r2SCAN ΔSCF on r2SCAN+rVV10 geometries gives a Cl atom (in Cl2Si; bonded to Si; one of 2 alike) of the adsorbed product of the step O-Si(nPr)Cl2* + H → O-SiCl2* + C3H8 (earlier: Si(nPr)Cl3 binds at O-H and loses Cl as HCl) on α-cristobalite SiO2(101) with 4.9 single silanols per nm² (coverage 0.61 per nm²) (remark: not checked against measurements; the product may have lower forms) a core-level Cl 2p3/2 binding-energy shift (relative to Cl bonded to Si in gaseous Si(nPr)Cl3) of -0.37 eV, an initial-state part of the Cl 2p3/2 shift (relative to Cl bonded to Si in gaseous Si(nPr)Cl3) of 0.35 eV and a final-state (screening) part of the Cl 2p3/2 shift (relative to Cl bonded to Si in gaseous Si(nPr)Cl3) of -0.72 eV.
PBEsol ΔSCF on r2SCAN+rVV10 geometries predicts that a Cl atom (bonded to Mo, and to Hf of the surface; Cl-Mo 2.46 Å, Cl-surface Hf 2.72 Å) of intact adsorbed MoOCl4 on hydroxylated (-111) surface of monoclinic HfO2 with 2.3 terminal and 2.3 bridging OH groups per nm² (θ = 0.76 nm⁻²) (remark: not checked against measurements; partly dissociated, with a bond stretched by over 18%; a bond of the surface opens) has an EB(Cl 2p3/2) − EB(Cl 2p3/2, Cl bonded to Mo in MoOCl4 gas) of -1.99 eV.